Simulation summary

## tetragonal K<sub>3</sub>Mg<sub>2</sub>F<sub>7</sub> [I4/mmm]
MS0 results
ΔH<sub>f</sub>: -3.28 eV per atom

## CdTe5 [P2/m]
HSE06 results
ΔH<sub>f</sub>: -0.06 eV per atom

## hexagonal BaPdO<sub>3</sub> [P6<sub>3</sub>22]
r²SCAN results
ΔH<sub>f</sub>: -1.60 eV per atom

## orthorhombic BaYAgS<sub>3</sub> [Cmcm]
LDA results
ΔH<sub>f</sub>: -1.81 eV per atom

## monoclinic Sr<sub>2</sub>Ge<sub>4</sub>Te<sub>5</sub>S [C2/m]
r²SCAN+rVV10 results
remark: doubtful: it includes the strain energy of another functional's geometry
ΔH<sub>f</sub>: -0.64 eV per atom

## cubic Ta<sub>2</sub>WCo [Fm-3m]
SevenNet-0 (machine-learned potential) results
ΔH<sub>f</sub>: -0.13 eV per atom

## YScCuAg [F-43m]
r²SCAN results
ΔH<sub>f</sub>: -0.25 eV per atom

## orthorhombic KRbNa<sub>2</sub>Cd<sub>2</sub>Te<sub>4</sub> [C222]
AM05 results
remark: doubtful: it includes the strain energy of another functional's geometry
ΔH<sub>f</sub>: -0.74 eV per atom

## MgLaSn2 [P4/mmm]
GGA-PBEsol results
ΔH<sub>f</sub>: -0.61 eV per atom

## AgCaAsS4 [I-4]
GGA-PBEsol results
ΔH<sub>f</sub>: -0.56 eV per atom

## orthorhombic LuSc<sub>3</sub>S<sub>3</sub>O<sub>4</sub> [Amm2]
optB86b-vdW results
remark: doubtful: it includes the strain energy of another functional's geometry
ΔH<sub>f</sub>: -2.97 eV per atom

## monoclinic Ag<sub>2</sub>CdSiSTe<sub>3</sub> [Cm]
PET-OMAD-S (machine-learned potential) results
ΔH<sub>f</sub>: -0.18 eV per atom

## K2CdSiS3Te [Cm]
LDA results
remark: doubtful: it includes the strain energy of another functional's geometry
ΔH<sub>f</sub>: -0.85 eV per atom

## tetragonal CaAg<sub>2</sub>In [P4/mmm]
GGA-PBEsol results
ΔH<sub>f</sub>: -0.21 eV per atom

## orthorhombic TiRuSi<sub>2</sub> [Pmn2<sub>1</sub>]
PET-OMat-S (machine-learned potential) results
ΔH<sub>f</sub>: -0.61 eV per atom

## hexagonal Hf<sub>2</sub>GeN [P6<sub>3</sub>/mmc]
HSE06 results
ΔH<sub>f</sub>: -1.13 eV per atom